We ran r2SCAN ΔSCF on r2SCAN+rVV10 geometries on a surface Ru atom (bonded to H and 9 Ru, and to Si of the adsorbate; 1.1 Å below the adsorbate-free surface's top heavy atom) beside reacted SiH2(NEt2)2 (split into C8H20N2Si (on O and Ru) and 2 × H (on Ru)) on O-precovered Ru(0001) (0.25 ML, hcp sites, 2×2) (adsorbate coverage of 0.57 per nm²) (remark: its lab check passed, but had no case like this; other products may be lower) and found that its Ru 3d5/2 binding energy (referenced to the Fermi level, calibrated to one measured line) is 279.90 eV, its Ru 3d5/2 relative binding energy (substrate line set to zero) is -0.09 eV, its initial-state component of the Ru 3d5/2 binding energy shift with respect to the substrate line is -0.18 eV and its Ru 3d5/2 final-state shift vs. the substrate line is 0.09 eV.